DFT results

NbAg4 [I4/m] by r²SCAN → density of states N(E) averaged over approximately EF ± 0.2 eV 0.908 states/eV per atom, G_VRH 33.08 GPa, VRH Young's modulus 91.40 GPa, single-crystal elastic constant C11 161.6 GPa, single-crystal elastic constant C12 104.3 GPa, single-crystal elastic constant C13 116.8 GPa
intermetallic Hf4FeCu3 [P4/mmm, tetragonal] by LDA → net magnetization 0.05 μ_B/atom